clean Mo(110), reaction C3H9Si* → CH3* + C2H6Si* at a full inhibitor layer of chlorotrimethylsilane (bound by SiMe3Cl → SiC3H9* + Cl*; 2.0 per nm²), 1.54 nm² surface unit cell by r2SCAN+rVV10 → Bader charge of the reacting Mo atom at the transition state 0.19 e, Bader charge of the reacting Si atom at the transition state 1.48 e, Bader charge of the reacting C atom at the transition state -0.52 e